Simulation summary

Within DFT (r2SCAN), the Al-on-Ir point defect in the 52.2° asymmetric (3 -4 0)//(2 -11 10) Σ75 grain boundary of IrAl (CsCl structure) (areal antisite concentration of 2.98 nm⁻², lowest-energy geometry obtained) (remark: not checked against measurements; a lower structure may exist) is found to have a mean energy change per antisite atom on segregation from a substitutional site in bulk IrAl (negative if bound) of -2.43 eV.